1. polar orthorhombic ZrO$_{2}$ (space group 29) with cation-site Bi at 18.8% and compensating O vacancies on 4.69% of the O sublattice, stress-free, one quasi-random Zr26Bi6O61 cell: r2SCAN+rVV10 (remark: a more distorted form of the stress-free polar phase is lower) crystal volume per cation-sublattice site 35.53 Å^3, mean displacement of the anions along the polar axis from the cubic fluorite positions 0.248 Å
2. SiH$_{2}$I$_{2}$_ad on the mixed Ni–Si termination of NiSi(111) already covered by Si adatoms at an areal density of 2.6 nm⁻², 1.16 nm² cell: rev-vdW-DF2 (remark: this method missed its lab check on clean surfaces; an adsorbed state may be short-lived; it binds differently on the clean surface) weakening of adsorption relative to the clean surface (positive if weaker) 0.07 eV
3. pristine NiAl (110) facet, surface Al atom (bonded to 6 Ni and 2 Al, and to O of the adsorbate; 0.2 Å above the adsorbate-free surface's top heavy atom) beside intact adsorbed hexafluoroacetylacetone (enol), coverage 1.08 per nm²: r2SCAN+rVV10 smallest bonded Al–Ni distance 2.45 Å, largest bonded Al–Ni distance 2.71 Å, shortest Al–Al bond 2.84 Å, largest bonded Al–Al distance 2.94 Å, Al–O(ads) bond length 1.85 Å
4. gas-phase dissociative electron attachment e⁻ + BH2Ph → BH2 + Ph⁻: PBE0-D3(BJ)//ωB97X-D3(BJ) (remark: not checked against measurements) thermochemical threshold at 0 K 4.11 eV
5. amorphous HfO$_{2}$ with 6.7 OH per 100 Å² of surface, reaction O-H* + HfI4 → O-HfI3* + HI at a full inhibitor layer of acetylacetone (enol) (bound by Hacac + OH* → C5H7O2* + H2O; 3.3 per nm²), less one molecule per cell,, 1.19 nm² cell, gas at 10 Pa: transition-state theory on ωB97M-V//r2SCAN+rVV10 (remark: not checked against measurements; an unconfirmed saddle; one patch of a glass that a learned potential made; the separated products may be too high; with estimated vibrations) log10 of the net rate per site in s⁻¹ at 150 °C, for this reaction in the absence of competing ones -2.9, log10 of the net rate per site in s⁻¹ at 250 °C, for this reaction in the absence of competing ones 0.1, log10 of the net rate per site in s⁻¹ at 350 °C, for this reaction in the absence of competing ones 2.1
6. a-InGaO (In:Ga = 1:1), O atom (bonded to 3 In and 1 Ga; to 2 In and 1 Ga without the defect; 2.98 Å from the defect) at an O vacancy holding two H (charge 0; as two H on metals; the missing O was bonded to 1 In and 2 Ga; nearest metals Ga at 1.9 Å, Ga at 2.0 Å, In at 2.2 Å, In at 3.2 Å and Ga at 3.2 Å): DFT (r2SCAN) (remark: not checked against measurements; a learned potential made the glass; with the core hole its sign may differ) O 1s XPS binding energy shift (initial-state approximation) referenced to the mean of all O sites in the defect-free film 0.14 eV, initial-state ΔBE(O 1s) vs. the same atom without the defect 0.25 eV
7. zinc-blende Si$_{0.5}$Ge$_{0.5}$, P dopant on a Si site next to H at an interstitial site (P$_{\mathrm{Si}}$–H$_{\mathrm{i}}$), an ordered alloy, charge 0, C3v symmetry, local vibrational mode: the 2nd highest of 2, a bend or wag of H across its bond to P, 2-fold degenerate: PBEsol at r2SCAN's lattice (remark: may depend on the cell's size and k-points) ν$_{harm}$ 808 cm⁻¹
8. pair of neutral F and Sr atoms in vacuum, lowest electronic state found, head-on collision, by centre-of-mass energy: scalar-relativistic r2SCAN (remark: not checked against measurements) closest-approach distance at 1000 eV 0.4436 Å, closest-approach distance at 3000 eV 0.2895 Å